Computed values

| Formula | Symmetry | Theory | Result | observed |
|---|---|---|---|---|
| caesium metaborate (CsBO2) | Cmc21, #36 | r2SCAN+rVV10 | energy of formation -2.43 eV/atom | CsBO2 (R-3c): formation enthalpy -972 kJ/mol, or -2.519 eV/atom (298 K) |
| CrSeO4 | Pm, #6 | r2SCAN | net moment 0.00 μB/atom | - |